Relaxed structures from a DFT study of In on B's site at the B core of the 30° Shockley partial in BP (F-43m)

They can include metastable forms and reference structures, such as a clean host or a free molecule. Learned potentials proposed many of the starting structures, and made any amorphous part.

The defect in the dipole's cell (B287InP288), relaxed in r2SCAN:
576
Lattice="17.1489 -15.7539 0.7958 16.2748 15.7539 -0.6512 0 0 12.8304" pbc="T T T"
P 10.005 7.536 -0.247
B 11.878 8.183 -0.156
B 22.98 8.229 -0.217
B 19.339 2.948 -0.052
P 13.767 4.907 -0.102
P 19.326 4.91 -0.083
B 15.62 5.56 -0.081
B 21.169 5.572 -0.122
P 15.605 7.524 -0.094
P 21.151 7.532 -0.135
B 17.459 8.177 -0.09
P 17.466 10.139 -0.069
P 11.896 10.157 -0.138
B 13.771 10.802 -0.077
B 19.316 10.792 -0.087
P 17.518 2.287 -0.021
B 13.811 2.943 -0.049
P 13.821 12.768 -0.015
P 19.342 12.755 -0.036
B 15.694 13.428 0.01
P 10.332 -0.365 0.144
P 15.782 -0.336 0.084
B 12.123 0.315 0.074
B 17.608 0.322 0.064
B 10.366 -2.339 0.24
B 21.465 -2.286 0.214
P 23.419 -5.554 0.361
B 8.576 -5.018 0.374
B 25.29 -4.871 0.449
P 8.579 -3.109 0.371
P 25.297 -2.87 0.407
P 6.711 -5.603 0.457
B 4.905 -2.343 0.571
B 27.229 -2.285 0.724
P 4.958 -0.349 0.703
B 3.178 0.334 0.786
P 32.973 -0.338 0.923
B 31.158 0.331 0.966
P 3.368 2.311 0.957
B 5.266 2.953 1.032
P 27.393 -0.334 1.086
P 25.951 2.241 1.106
P 5.306 4.923 1.101
B 27.692 3.008 1.164
P 27.632 4.962 1.243
B 7.188 5.551 1.256
B 23.911 5.674 1.333
P 23.903 7.597 1.345
B 9.069 8.208 1.324
P 9.143 2.241 1.43
P 10.96 4.901 1.424
P 20.265 2.294 1.54
B 10.999 2.929 1.489
B 22.08 2.951 1.49
P 16.554 4.905 1.532
P 22.101 4.924 1.474
B 12.823 5.56 1.483
B 18.4 5.561 1.522
P 12.813 7.529 1.465
P 18.383 7.521 1.51
B 14.676 8.179 1.506
B 20.228 8.176 1.482
P 14.69 10.146 1.528
P 20.229 10.131 1.498
B 16.551 10.799 1.545
P 7.673 -0.539 1.597
B 20.385 0.321 1.64
P 14.754 2.287 1.581
B 16.594 2.943 1.578
P 16.594 12.765 1.602
B 18.449 13.425 1.594
P 14.98 -13.437 1.747
B 16.833 -12.773 1.745
P 13.021 -0.341 1.711
P 18.559 -0.337 1.671
P 24.066 -0.289 1.668
B 9.383 0.293 1.715
B 14.85 0.324 1.681
P 16.871 -10.809 1.804
B 18.731 -10.156 1.822
B 13.195 -10.138 1.847
P 18.745 -8.189 1.847
B 15.04 -7.529 1.839
P 15.02 -5.569 1.831
B 16.863 -4.917 1.821
P 11.287 -2.975 1.846
P 16.816 -2.954 1.775
B 13.111 -2.303 1.787
B 18.656 -2.302 1.773
P 13.198 -8.179 1.867
B 20.607 -7.54 1.888
P 20.597 -5.571 1.872
B 11.322 -4.931 1.884
B 22.46 -4.91 1.93
P 22.422 -2.941 1.866
B 24.281 -2.246 1.923
P 24.353 -8.213 2.03
B 9.501 -7.552 1.962
P 9.491 -5.612 1.971
B 7.648 -2.433 1.964
B 25.786 0.487 1.958
P 26.234 -5.557 2.097
B 5.795 -4.973 2.093
P 5.809 -3.031 2.127
B 28.121 -4.937 2.252
P 28.166 -2.972 2.318
B 6.029 0.298 2.278
B 30.065 -2.323 2.393
P 2.27 -0.342 2.372
B 0.455 0.331 2.417
P 30.256 -0.343 2.556
B 28.475 0.314 2.632
P 6.216 2.261 2.627
P 28.52 2.312 2.768
B 8.131 2.868 2.941
P 8.132 4.87 2.904
B 26.76 5.688 2.878
In 24.851 3.112 2.967
P 24.853 5.404 2.978
B 10.005 5.547 2.993
P 10.005 7.536 2.962
B 22.994 8.194 3.012
P 11.956 2.276 3.141
P 13.764 4.905 3.107
P 19.332 4.908 3.126
B 15.619 5.559 3.127
B 21.171 5.571 3.085
P 15.606 7.524 3.114
P 21.154 7.528 3.074
B 11.878 8.184 3.056
B 17.46 8.177 3.118
P 17.47 10.141 3.138
P 11.894 10.159 3.076
B 13.769 10.803 3.135
B 19.322 10.795 3.12
B 23.026 0.255 3.224
P 22.737 2.172 3.159
P 17.535 2.288 3.194
B 13.806 2.94 3.162
B 19.366 2.947 3.171
P 13.816 12.77 3.2
P 19.359 12.759 3.169
B 15.687 13.428 3.223
P 17.736 -13.438 3.337
P 21.253 -0.386 3.286
P 15.802 -0.332 3.29
B 12.064 0.314 3.303
B 17.631 0.324 3.271
B 14.079 -12.769 3.383
B 19.606 -12.776 3.363
P 14.103 -10.806 3.434
P 19.653 -10.811 3.427
B 15.952 -10.152 3.418
P 15.96 -8.19 3.441
B 17.81 -7.54 3.446
P 17.793 -5.579 3.435
B 14.098 -4.905 3.435
P 14.052 -2.951 3.393
P 19.589 -2.978 3.403
B 15.883 -2.293 3.368
B 21.425 -2.328 3.427
P 10.231 -0.372 3.374
B 21.526 -10.167 3.488
P 21.545 -8.192 3.509
P 10.472 -8.148 3.543
B 12.295 -7.497 3.483
P 12.267 -5.559 3.477
B 19.641 -4.933 3.456
B 10.351 -2.327 3.453
B 23.416 -7.542 3.6
P 23.419 -5.556 3.569
B 8.553 -4.957 3.59
P 8.539 -2.997 3.589
P 25.306 -2.885 3.609
P 6.713 -5.614 3.677
B 25.294 -4.879 3.654
B 4.938 -2.345 3.777
B 27.249 -2.296 3.914
P 5.079 -0.368 3.885
B 25.81 0.482 3.892
B 3.251 0.324 3.964
P 27.5 -0.342 4.183
P 32.951 -0.338 4.154
B 31.134 0.331 4.202
P 3.381 2.305 4.156
B 5.274 2.944 4.228
P 5.311 4.919 4.303
B 27.675 3.017 4.438
P 27.629 4.966 4.459
B 7.19 5.549 4.461
B 9.069 8.21 4.533
P 9.117 2.232 4.646
P 10.955 4.895 4.633
P 23.901 7.601 4.64
B 10.987 2.92 4.699
P 16.555 4.905 4.74
P 22.092 4.925 4.685
B 12.82 5.555 4.691
B 18.399 5.56 4.73
B 23.907 5.677 4.653
P 12.813 7.526 4.673
P 18.382 7.52 4.718
B 14.677 8.177 4.713
B 20.226 8.174 4.69
P 14.692 10.144 4.735
P 20.226 10.128 4.708
P 24.16 -0.296 4.763
P 25.967 2.201 4.798
P 14.757 2.287 4.786
P 20.25 2.291 4.819
B 16.596 2.943 4.787
B 22.051 2.955 4.777
B 16.554 10.798 4.752
P 16.598 12.764 4.806
B 18.456 13.425 4.797
P 13.039 -0.34 4.901
P 18.549 -0.339 4.902
B 14.861 0.323 4.876
B 20.369 0.318 4.881
P 14.977 -13.437 4.967
B 16.831 -12.772 4.956
P 16.87 -10.808 5.013
B 18.73 -10.154 5.031
P 15.019 -5.569 5.041
B 16.862 -4.918 5.031
P 11.291 -2.975 5.048
P 16.814 -2.956 4.987
B 13.114 -2.303 4.99
B 18.653 -2.304 4.986
B 9.274 0.282 4.984
B 13.194 -10.138 5.058
P 13.197 -8.18 5.077
P 18.745 -8.188 5.055
B 15.039 -7.529 5.051
B 20.608 -7.537 5.097
P 20.599 -5.568 5.08
B 11.324 -4.932 5.087
B 22.464 -4.907 5.138
P 22.43 -2.937 5.069
B 24.299 -2.244 5.114
P 24.354 -8.213 5.237
B 9.501 -7.551 5.167
P 9.492 -5.613 5.164
P 26.231 -5.552 5.308
B 5.79 -4.977 5.309
B 7.622 -2.426 5.261
P 5.796 -3.038 5.352
B 28.114 -4.925 5.468
P 28.152 -2.951 5.538
B 30.048 -2.315 5.609
P 2.3 -0.343 5.558
B 0.485 0.331 5.607
B 5.914 0.317 5.55
P 7.613 -0.534 5.664
P 30.173 -0.33 5.793
P 6.192 2.274 5.849
B 28.334 0.356 5.869
P 28.539 2.341 6
P 8.128 4.874 6.114
B 26.706 5.608 6.088
B 8.121 2.877 6.152
P 24.872 4.939 6.181
B 10.003 5.548 6.201
P 10.005 7.536 6.169
B 22.978 8.229 6.24
P 11.965 2.277 6.345
P 23.067 2.302 6.33
B 24.89 2.957 6.254
P 13.767 4.907 6.314
P 19.324 4.909 6.338
B 15.62 5.56 6.335
B 21.165 5.573 6.294
P 15.606 7.524 6.322
P 21.149 7.532 6.285
B 11.878 8.185 6.261
B 17.459 8.176 6.327
P 17.467 10.139 6.347
P 11.896 10.16 6.28
B 13.771 10.804 6.339
B 19.316 10.792 6.329
B 23.215 0.347 6.403
P 17.515 2.286 6.415
B 13.811 2.943 6.368
B 19.334 2.945 6.4
P 13.82 12.771 6.402
P 19.343 12.755 6.38
B 15.694 13.429 6.426
P 17.746 -13.438 6.541
P 15.782 -0.337 6.503
P 21.365 -0.327 6.474
B 12.123 0.315 6.49
B 17.608 0.32 6.487
B 14.102 -12.767 6.611
B 19.614 -12.777 6.565
P 14.107 -10.803 6.647
P 19.657 -10.812 6.632
B 15.955 -10.147 6.628
P 17.802 -5.568 6.643
B 14.085 -4.919 6.645
P 14.041 -2.959 6.603
P 19.612 -2.95 6.61
B 15.873 -2.3 6.578
B 21.464 -2.288 6.631
P 10.332 -0.365 6.561
B 21.529 -10.169 6.694
P 15.965 -8.185 6.65
P 21.547 -8.193 6.715
B 12.265 -7.536 6.694
B 17.816 -7.532 6.655
P 12.247 -5.581 6.686
B 19.655 -4.915 6.664
B 10.365 -2.339 6.657
P 10.422 -8.195 6.754
B 23.417 -7.541 6.808
P 23.418 -5.553 6.778
B 8.576 -5.018 6.795
P 8.579 -3.109 6.79
P 25.292 -2.865 6.823
P 6.71 -5.603 6.895
B 25.29 -4.868 6.865
B 4.905 -2.343 6.987
B 27.212 -2.253 7.14
P 4.959 -0.349 7.118
B 3.179 0.335 7.201
P 32.975 -0.338 7.34
B 31.163 0.335 7.384
P 3.372 2.311 7.371
B 5.269 2.953 7.445
P 27.373 -0.278 7.499
P 5.307 4.923 7.516
B 27.611 3.025 7.641
P 27.625 4.967 7.67
B 7.189 5.552 7.671
B 9.07 8.211 7.739
P 9.142 2.242 7.845
P 10.96 4.901 7.839
B 23.93 5.618 7.79
P 23.918 7.561 7.797
P 25.765 2.408 7.867
B 10.998 2.929 7.904
B 22.13 2.965 7.93
P 22.102 4.926 7.884
B 12.822 5.559 7.898
B 18.398 5.562 7.941
P 12.813 7.529 7.88
P 18.381 7.522 7.928
B 14.676 8.18 7.921
B 20.226 8.176 7.9
P 14.69 10.147 7.943
P 20.228 10.132 7.915
P 7.673 -0.537 8.013
P 14.749 2.285 8.001
P 20.303 2.294 7.988
B 16.586 2.942 8.002
P 16.552 4.905 7.95
B 16.551 10.8 7.96
P 16.594 12.765 8.017
B 18.45 13.426 8.009
P 13.02 -0.343 8.128
P 18.568 -0.333 8.091
P 24.075 -0.277 8.085
B 9.382 0.294 8.13
B 14.848 0.322 8.098
B 20.398 0.329 8.062
P 15.001 -13.434 8.176
B 16.848 -12.771 8.166
P 16.877 -10.806 8.22
B 18.735 -10.153 8.238
P 15.02 -5.57 8.247
B 16.864 -4.915 8.237
P 16.819 -2.953 8.192
B 13.109 -2.306 8.204
B 18.661 -2.296 8.19
B 13.193 -10.138 8.266
P 13.193 -8.184 8.285
P 18.748 -8.186 8.262
B 15.038 -7.529 8.257
B 20.61 -7.535 8.304
P 20.601 -5.565 8.288
B 11.318 -4.937 8.3
B 22.462 -4.903 8.347
P 11.286 -2.978 8.263
P 22.429 -2.931 8.281
B 24.283 -2.234 8.339
P 24.354 -8.211 8.445
B 9.496 -7.559 8.383
P 9.489 -5.618 8.389
B 7.647 -2.432 8.38
B 25.763 0.537 8.4
P 26.234 -5.552 8.512
B 5.792 -4.965 8.517
P 5.807 -3.026 8.546
B 28.117 -4.923 8.667
P 28.156 -2.949 8.733
B 6.029 0.3 8.693
B 30.06 -2.314 8.807
P 2.273 -0.342 8.788
B 0.459 0.332 8.832
P 30.252 -0.334 8.971
B 28.473 0.339 9.046
P 6.216 2.262 9.042
P 28.528 2.334 9.185
P 8.133 4.871 9.319
B 26.702 5.621 9.294
B 8.131 2.869 9.356
B 24.836 3.131 9.39
P 24.839 5.028 9.387
B 10.004 5.548 9.408
P 10.005 7.537 9.377
B 22.997 8.189 9.427
P 23.054 2.336 9.534
P 13.763 4.905 9.522
P 19.335 4.908 9.542
B 15.617 5.56 9.543
B 21.175 5.57 9.5
P 15.604 7.524 9.529
P 21.155 7.527 9.489
B 11.877 8.187 9.468
B 17.457 8.179 9.534
P 11.893 10.163 9.487
B 13.768 10.805 9.548
B 19.32 10.797 9.535
B 23.09 0.355 9.636
P 11.952 2.276 9.556
P 17.538 2.287 9.611
B 13.799 2.94 9.577
B 19.374 2.946 9.587
P 17.468 10.142 9.553
P 13.814 12.773 9.612
P 19.358 12.761 9.584
B 15.686 13.429 9.637
P 15.801 -0.334 9.706
P 21.301 -0.317 9.7
B 12.062 0.314 9.719
B 17.632 0.324 9.686
P 17.75 -13.437 9.752
B 14.091 -12.761 9.796
B 19.615 -12.774 9.778
P 14.11 -10.8 9.849
P 19.657 -10.809 9.842
B 15.958 -10.146 9.833
P 14.047 -2.959 9.808
P 19.61 -2.95 9.819
B 15.88 -2.297 9.784
B 21.457 -2.281 9.841
P 10.229 -0.373 9.79
B 21.528 -10.164 9.903
P 15.965 -8.184 9.856
P 21.548 -8.189 9.924
B 12.268 -7.534 9.9
B 17.816 -7.531 9.861
P 12.253 -5.581 9.892
P 17.801 -5.568 9.85
B 14.089 -4.919 9.851
B 19.654 -4.914 9.872
B 10.349 -2.328 9.868
P 10.428 -8.196 9.961
B 23.418 -7.538 10.015
P 23.422 -5.55 9.984
B 8.552 -4.957 10.006
P 8.538 -2.997 10.004
P 25.307 -2.874 10.024
P 6.713 -5.615 10.092
B 25.296 -4.872 10.07
B 4.936 -2.338 10.192
B 27.238 -2.266 10.333
P 5.079 -0.365 10.3
B 25.802 0.531 10.286
B 3.251 0.326 10.38
P 27.484 -0.296 10.6
P 32.952 -0.338 10.567
B 31.135 0.334 10.614
P 3.383 2.306 10.572
B 5.275 2.945 10.644
P 5.312 4.919 10.719
P 25.791 2.399 10.847
B 27.627 3.029 10.812
P 27.631 4.969 10.865
B 7.191 5.55 10.876
B 9.069 8.21 10.947
P 10.954 4.895 11.048
B 23.931 5.621 11.023
P 23.919 7.562 11.018
P 9.116 2.232 11.062
B 10.985 2.921 11.114
B 22.13 2.968 11.145
P 22.102 4.928 11.101
B 12.819 5.556 11.105
B 18.399 5.562 11.143
P 12.812 7.527 11.087
P 18.381 7.521 11.131
B 14.675 8.178 11.128
B 20.225 8.174 11.103
P 14.691 10.145 11.149
P 20.226 10.129 11.122
P 24.183 -0.271 11.181
P 14.753 2.286 11.198
P 20.302 2.296 11.199
B 16.589 2.942 11.196
P 16.554 4.906 11.153
B 16.553 10.799 11.166
P 16.597 12.764 11.221
B 18.455 13.425 11.211
P 13.037 -0.342 11.315
P 18.559 -0.332 11.313
B 14.858 0.323 11.289
B 20.383 0.33 11.29
P 14.994 -13.434 11.368
B 16.843 -12.77 11.365
P 16.875 -10.806 11.426
B 18.733 -10.151 11.446
B 16.864 -4.914 11.445
P 16.818 -2.952 11.401
B 13.112 -2.305 11.404
B 18.659 -2.296 11.4
B 9.273 0.282 11.399
B 13.196 -10.136 11.469
P 13.195 -8.183 11.491
P 18.749 -8.184 11.47
B 15.039 -7.528 11.464
B 20.611 -7.533 11.511
P 15.02 -5.57 11.455
P 20.604 -5.561 11.494
B 11.321 -4.937 11.501
P 11.29 -2.979 11.462
P 22.441 -2.922 11.485
B 24.308 -2.228 11.529
B 9.498 -7.559 11.578
P 9.491 -5.619 11.576
B 22.468 -4.898 11.552
P 24.354 -8.212 11.652
P 26.231 -5.551 11.721
B 5.787 -4.969 11.716
B 7.621 -2.425 11.675
P 5.794 -3.033 11.764
B 28.114 -4.925 11.876
P 28.153 -2.952 11.946
B 30.048 -2.314 12.021
P 2.3 -0.342 11.973
B 0.484 0.331 12.021
B 5.914 0.318 11.966
P 7.612 -0.534 12.079
P 30.171 -0.331 12.203
B 28.33 0.353 12.283
P 6.191 2.275 12.265
P 28.541 2.333 12.365
B 24.904 2.954 12.507
P 8.128 4.874 12.529
B 26.71 5.609 12.497
B 8.12 2.877 12.569
P 24.877 4.938 12.582
B 10.003 5.548 12.616
P 23.08 2.305 12.732
B 23.219 0.351 12.816
P 11.965 2.278 12.759
P 21.368 -0.324 12.887
P 17.745 -13.438 12.954
B 14.1 -12.769 12.983
B 19.613 -12.777 12.981
P 19.657 -10.811 13.047
B 15.956 -10.148 13.04
P 14.041 -2.958 13.016
P 19.613 -2.949 13.024
B 15.874 -2.299 12.991
P 14.108 -10.804 13.053
B 21.529 -10.169 13.109
P 15.965 -8.185 13.062
P 21.547 -8.193 13.13
B 12.266 -7.535 13.107
B 17.817 -7.532 13.068
P 12.248 -5.58 13.1
P 17.802 -5.568 13.057
B 14.085 -4.918 13.058
B 19.656 -4.914 13.078
P 10.424 -8.194 13.166
B 23.417 -7.542 13.222
